Na3CrO4 (space group I-42m), (100) surface, 5.0 Å film by PBEsol -> density of states N(E) averaged over approximately EF ± 0.2 eV 0.570 states/eV per atom, spin polarization near the Fermi level 98.98 %, largest local magnetic moment (spin contribution) 0.662 μ_B
trigonal Ca7Ba2 (space group No. 162), calcium-site hafnium (Hf_{Ca}) (next to 6 Ba and 6 Ca), 4.76% Hf by r2SCAN -> unit cell dimension a 6.943 Å, c-axis length 9.835 Å, mean dopant–neighbour distance over the 12 closest atoms 3.887 Å, volume change per atom -3.933 %
rhombohedral Ni5Ba6O15 (space group No. 155), neutral nickel-site vacancy (V_{Ni}) (site 1 of 3), 26-atom cell by r2SCAN -> mean outward displacement of first-shell atoms from the defect site 0.203 Å, greatest distance moved by any host atom 0.254 Å
tetragonal Ga2Ca3O6 (space group No. 139), (101) surface plane, 3.7 Å film by r2SCAN -> ionization potential 5.83 eV
cubic Rh3Sc (space group No. 221), (111) surface plane, 6.7 Å film by optB88-vdW -> density of states N(E) averaged over approximately EF ± 0.2 eV 1.239 states/eV per atom
FeIrPt6 (space group I4/mmm), (100) surface, 5.8 Å film by HSE06 -> density of states N(E) averaged over approximately EF ± 0.2 eV 0.574 states/eV per atom, spin polarization near the Fermi level -27.68 %, largest local magnetic moment (spin contribution) 3.795 μ_B
MgCr4S8 (space group R-3m), Ti substituting for Cr (site 2 of 2), 1 in 8 by PBEsol+DMFT -> maximum PM-phase persistent d-shell moment 2.922 μ_B, instantaneous d-shell moment (maximum over sites) 3.189 μ_B
orthorhombic NbTi2Si6 (space group No. 21), (001) surface plane, 19.7 Å film by r2SCAN+D3(BJ) -> work function 3.76 eV